Task: estimate the DFT (r2SCAN) result for cadmium replacing nickel in B2 nickel monoaluminide (1/16 substitution).
Answer: density of states within about 0.4 eV of the Fermi level 0.393 states/eV per atom

Task: estimate the DFT (r2SCAN) result for a neutral vacant platinum site (site 2 of 3) in Pt<sub>3</sub>B [P222<sub>1</sub>, No. 17] (32 atoms/cell).
Answer: largest shift of a host atom 0.107 Å

Task: estimate the r2SCAN+rVV10 result for the (11-20) facet of FrLuSe<sub>2</sub> [R-3m, No. 166] (4.1 Å thin film).
Answer: electron affinity 2.15 eV

Task: estimate the hybrid DFT (HSE06) result for a neutral lanthanum antisite on the calcium site in CaLa<sub>4</sub>Te<sub>5</sub> [I4/mmm, No. 139] (50 atoms/cell).
Answer: density of states within about 0.4 eV of the Fermi level 0.463 states/eV per atom

Task: estimate the hybrid DFT (HSE06) result for CsZnAs [P-6m2].
Answer: mean electron mass 0.10 electron masses

Q: What does hybrid DFT (HSE06) give for the (10-10) surface of MgCu3Ga2 [P63/mmc] (7.2 Å film) (remark: doubtful: it includes the strain energy of another functional's geometry)?
A: The surface energy is 1.28 J/m².

Task: estimate the r2SCAN+D4 result for a neutral vacant magnesium site in Ca<sub>2</sub>Mg<sub>3</sub>Ga [R-3m, No. 166] (24-atom supercell, referenced to the pure elements) (remark: doubtful: it includes the strain energy of another functional's geometry).
Answer: defect formation energy 0.97 eV

Q: What does hybrid DFT (HSE06) give for Sc<sub>2</sub>PtSn [P2<sub>1</sub>/m, No. 11]?
A: The density of states within about 0.2 eV of the Fermi level is 0.127 states/eV per atom.

Task: estimate the HISS result for the (100) surface of TaNb5W2 [I4/mmm] (11.4 Å film).
Answer: work function 4.79 eV

Task: estimate the revTPSS result for CoSn2 [I4/mcm].
Answer: density of states within about 0.4 eV of the Fermi level 0.527 states/eV per atom

Q: What does PET-OMat-S (machine-learned potential) give for Mg<sub>4</sub>Zr<sub>4</sub>PdAu<sub>3</sub>In<sub>4</sub> [P-43m, No. 215]?
A: The highest zone-centre vibration of the computed cell is 234.5 cm⁻¹ and the energy of mixing from MgZrPdIn and MgZrAuIn in the F-43m structure is -3.440 meV/atom.

Task: estimate the hybrid DFT (HSE06) result for the (001) surface of NiV2O6 [C2/c] (10.6 Å film).
Answer: largest spin moment on one atom 1.749 μB

Task: estimate the HISS result for the (110) surface of V4WIr5 [P4/mmm] (3.9 Å film).
Answer: computed band gap 0.00 eV

Task: estimate the hybrid DFT (HSE06) result for a neutral vacant copper site (4-fold site) in CaLa<sub>2</sub>Cu<sub>4</sub>Si<sub>4</sub> [Immm, No. 71] (33 atoms/cell).
Answer: density of states within about 0.4 eV of the Fermi level 0.356 states/eV per atom

Task: estimate the hybrid DFT (HSE06) result for Ag substituting for Au in FrAu3Se2 [P-3m1] (1 in 18) (remark: doubtful: it relaxed to a cell whose proportions differ from the given one's by over 8%).
Answer: substitution energy -0.07 eV

Task: estimate the hybrid DFT (HSE06) result for a neutral vacant lead site (site 2 of 3) in Pb<sub>3</sub>Sn<sub>3</sub>SSe<sub>5</sub> [P3m1, No. 156] (36 atoms/cell).
Answer: computed widest gap near the Fermi level 0.419 eV

Q: What does HISS give for Sr<sub>2</sub>MgPd<sub>4</sub>Sb<sub>3</sub> [P-4m2, No. 115] (remark: doubtful: the cell is unstable against strain in DFT)?
A: The elastic constant C44 is 20.79 GPa and the Poisson's ratio (Hill average) is 0.364.

Q: What does DFT (r2SCAN) give for the (100) facet of SrZn<sub>2</sub>P<sub>2</sub> [I4/mmm, No. 139] (11.7 Å thin film)?
A: The electron affinity is 3.37 eV.

Task: estimate the hybrid DFT (HSE06) result for the (100) facet of Fe<sub>4</sub>Pt<sub>3</sub>Pd<sub>2</sub> [C2/m, No. 12] (8.0 Å thin film).
Answer: computed band gap 0.00 eV

Q: What does r2SCAN+rVV10 give for Cd substituting for Ag in Mg4Pt2Ag [R-3m] (1 in 4)?
A: The substitution energy is 0.02 eV.

Task: estimate the hybrid DFT (HSE06) result for a slab model of the (100) surface of Ag<sub>5</sub>Al<sub>3</sub> (~9 Å thick ({103} of the parent tetragonal lattice), outermost Ag replaced by Cu).
Answer: work function 4.34 eV

Q: What does hybrid DFT (HSE06) give for Zr<sub>6</sub>RuInSi [P-6, No. 174]?
A: The density of states within about 0.4 eV of the Fermi level is 0.846 states/eV per atom, the shear modulus (Hill average) is 48.80 GPa, the Young's modulus (Hill average) is 128.1 GPa, the highest zone-centre vibration of the computed cell is 304.0 cm⁻¹, the energy of mixing from Zr6RuSi2 and Zr6RuIn2 in the P-62m structure is -8.480 meV/atom and the Poisson's ratio (Hill average) is 0.312.

Q: What does DFT-PBEsol give for the (10-10) facet of Au<sub>3</sub>Ag<sub>3</sub>Ga [P6<sub>3</sub>/m, No. 176] (13.1 Å thin film)?
A: The computed band gap is 0.00 eV.

Q: What does HISS give for a neutral Sc vacancy (8-fold site) in Sc3CoCu2 [Cmmm] (24-atom cell)?
A: The density of states within about 0.4 eV of the Fermi level is 0.574 states/eV per atom, the spin polarisation near the Fermi level is -0.04 %, the net spin moment of the cell is 0.834 μB and the largest spin moment on one atom is 1.678 μB.